Computed values

[DFT (r2SCAN)] LaSc₂Pd₄Zn [R-3m]: wavelength (dip in reflectance) = 560 nm, reflectance (dip in reflectance) = 39 %
[DFT (r2SCAN)] LiY6Al5 [Cmmm]: wavelength (dip in reflectance) = 400 nm, reflectance (dip in reflectance) = 54 %
[r2SCAN+rVV10] CeAg3Br2Cl6 [C2/m]: wavelength (dip in reflectance) = 470 nm, reflectance (dip in reflectance) = 9 %
[DFT (r2SCAN)] Mg₂PdAu₄Zn [P4/mmm]: wavelength (dip in reflectance) = 500 nm, reflectance (dip in reflectance) = 61 %